amorphous mixed oxide of indium, gallium and zinc in the atomic proportions 3:1:2, In atom (neighbours O at 2.06, 2.10, 2.13, 2.13 and 2.17 Å; nearest metal Zn at 2.87 Å; 6.23 Å from the defect) at an O vacancy holding one H (charge 0; as H on metal; the missing O was bonded to 2 In and 1 Ga; nearest metals Ga at 1.8 Å, In at 2.4 Å, In at 2.5 Å, Ga at 3.1 Å and Zn at 3.2 Å) by HSE06 on r2SCAN geometries (remark: a learned potential made the glass; it may ionize in a larger cell; this form is never the stable one in HSE06) => net s spin on the atom (in its PAW sphere) 0.003 electrons, net p spin on the atom (in its PAW sphere) 0.001 electrons, net d spin on the atom (in its PAW sphere) 0.001 electrons
a-Ga-Zn-O (cation ratio Ga:Zn = 1:2), Zn atom (neighbours O at 1.90, 1.96 and 2.09 Å; nearest metal Ga at 2.57 Å; 1.41 Å from the defect) at an O vacancy (charge +1; the missing O was bonded to 2 Ga and 1 Zn; nearest metals Zn at 1.4 Å, Ga at 2.1 Å, Ga at 2.5 Å, Ga at 2.7 Å and Ga at 3.3 Å) by r2SCAN (remark: a learned potential made the glass; this form is never the stable one in HSE06) => net s spin on the atom (in its PAW sphere) 0.024 electrons, net p spin on the atom (in its PAW sphere) 0.033 electrons, net d spin on the atom (in its PAW sphere) 0.033 electrons
a-In-Zn-O (cation ratio In:Zn = 2:1), H atom (neighbours In at 1.81 Å (which has 4 O), In at 2.02 Å (3 O); nearest O at 2.45 and 2.69 Å) at an O vacancy with one H 2.7 Å away (charge 0; as H on metal; the missing O was bonded to 3 In; the metals nearest to the vacant site are In at 1.7 Å, Zn at 2.4 Å, In at 2.5 Å, Zn at 2.5 Å and Zn at 3.2 Å) by r2SCAN (remark: a learned potential made the glass; the structure isn't a minimum in HSE06; it may ionize in a larger cell; this form is never the stable one in HSE06) => net s spin on the atom (in its PAW sphere) 0.048 electrons
low-density a-InGaZnO4 model with ρ = 5.53 g·cm⁻³, Zn atom (neighbours O at 1.85, 1.90 and 1.93 Å; nearest metal Ga at 3.01 Å; 2.41 Å from the defect) at an O vacancy with one H 2.4 Å away (charge 0; as H on metal; the missing O was bonded to 2 In and 1 Zn; the metals nearest to the vacant site are In at 1.9 Å, In at 2.3 Å, Zn at 2.4 Å, In at 3.2 Å and Zn at 3.3 Å) by LAK on r2SCAN geometries (remark: a learned potential made the glass; this form is never the stable one in HSE06) => net s spin on the atom (in its PAW sphere) 0.000 electrons, net p spin on the atom (in its PAW sphere) 0.003 electrons, net d spin on the atom (in its PAW sphere) 0.006 electrons
a-Ga-Zn-O (cation ratio Ga:Zn = 5:1), O atom (neighbours Ga at 1.86 Å (which has 3 O), Ga at 1.88 Å (5 O), Ga at 1.96 Å (5 O); 3.44 Å from the defect) at an O vacancy holding one H (charge 0; as H on metal; the missing O was bonded to 3 Ga and 1 Zn; nearest metals Ga at 1.6 Å, Ga at 1.9 Å, Ga at 2.0 Å, Zn at 2.6 Å and Ga at 3.5 Å) by HSE06 on r2SCAN geometries (remark: a learned potential made the glass; this form is never the stable one in HSE06) => net s spin on the atom (in its PAW sphere) 0.008 electrons, net p spin on the atom (in its PAW sphere) 0.043 electrons
a-In-Ga-O (cation ratio In:Ga = 3:1), H atom (neighbours Ga at 1.68 Å (which has 4 O), In at 1.88 Å (4 O); nearest O at 2.43 and 2.44 Å) at an O vacancy with one H 3.4 Å away (charge 0; as H on metal; the missing O was bonded to 2 In and 1 Ga; the metals nearest to the vacant site are In at 2.0 Å, In at 2.1 Å, In at 3.4 Å, In at 3.5 Å and In at 3.7 Å) by HSE06 on r2SCAN geometries (remark: a learned potential made the glass; this form is never the stable one in HSE06) => net s spin on the atom (in its PAW sphere) 0.002 electrons
amorphous mixed oxide of indium, gallium and zinc in the atomic proportions 4:1:1, In atom (neighbours O at 2.10, 2.11, 2.15 and 2.19 Å; nearest metal In at 3.26 Å; 2.07 Å from the defect) with the most spin in its sphere at an O vacancy with one H 2.9 Å away (charge 0; as H on metal; the missing O was bonded to 3 In and 1 Zn; the metals nearest to the vacant site are In at 2.1 Å, In at 2.2 Å, Zn at 2.3 Å, In at 2.3 Å and In at 3.6 Å) by r2SCAN (remark: a learned potential made the glass; it may ionize in a larger cell; this form is never the stable one in HSE06) => net s spin on the atom (in its PAW sphere) 0.088 electrons, net p spin on the atom (in its PAW sphere) 0.044 electrons, net d spin on the atom (in its PAW sphere) 0.006 electrons
amorphous mixed oxide of indium, gallium and zinc in the atomic proportions 3:2:1, Ga atom (neighbours O at 1.92, 1.92, 1.93, 1.94 and 2.02 Å; nearest metal Zn at 3.11 Å; 4.55 Å from the defect) at an O vacancy with one H 2.8 Å away (charge 0; as H on metal; the missing O was bonded to 1 In, 1 Ga and 2 Zn; the metals nearest to the vacant site are Ga at 2.0 Å, In at 2.0 Å, Zn at 2.2 Å, Zn at 2.5 Å and In at 3.6 Å) by LAK on r2SCAN geometries (remark: a learned potential made the glass; it may ionize in a larger cell; this form is never the stable one in HSE06) => net s spin on the atom (in its PAW sphere) 0.005 electrons, net p spin on the atom (in its PAW sphere) 0.005 electrons, net d spin on the atom (in its PAW sphere) 0.002 electrons